Simulation summary

We ran PBEsol on interstitial O in the coincidence interface between Ta-terminated WC-type TaN(0001) and Si-terminated NiSi2(111) (area per solute 0.88 nm², supercell with 7:12 surface cells, rotation angle 10.9°, in-plane strains in TaN of -1% and -1%) (remark: the same calculation in r2SCAN missed its lab check; an idealized interface, with no sites tried inside the TaN; the conductor would break within itself first) and found that its change in ideal work of separation per segregant atom, Rice-Wang thermodynamic model, segregant on the NiSi2 fracture surface (negative if embrittling) is 0.68 eV.